## (101)-oriented α-cristobalite SiO2 with a single-silanol surface concentration of 4.9 × 10¹⁴ cm⁻², surface O atom (bonded to H and Si, and to Al of the adsorbate; donating an H bond to O; level with the adsorbate-free surface's top heavy atom) beside intact adsorbed AlF3, surface coverage 0.61 nm⁻²
PBEsol ΔSCF on r²SCAN+rVV10 geometries results
remark: its lab check passed, but had no case like this
O 1s core-electron binding energy (CEBE) from the adsorbate-free substrate's vacuum level on a scale anchored to one measured line: 540.32 eV
ΔBE(O 1s) vs. the substrate peak: 2.37 eV